First-principles data

Crystal; Case; Theory; Remark; Result
Mo((CH3)3CN)(N(CH3)2)2 adsorbed on Mo(321); -; rev-vdW-DF2; this method missed its lab check; ΔEf [Mo(s), CH₄(g), NH₃(g), H₂(g) reference] 2.98 eV
O interstitial defect in a low-density amorphous InGaZnO₄ network (5.24 g cm⁻³); at a site where it rests at charge 0 as a peroxide ion, with O bonded to Ga at 1.93 Å, Zn at 2.25 Å, In at 2.48 Å, and O bonded to Zn at 2.11 Å, In at 2.15 Å, Zn at 2.38 Å, Fermi level at the conduction band minimum, against ½O2; DD-PBE0; "a learned potential made the glass; not checked against measurements, and a related check on crystals missed; one site in one model"; "formation energy in charge state 0 0.71 eV; formation energy in charge state -2 -2.65 eV"